InAlB2N4 (Pm), ε = -2.25% along [001], all other strain components zero
functional: MS1
E_strained − E_unstrained: 7.416 meV atom⁻¹
uniaxial stress (+ tensile, − compressive): -11.04 GPa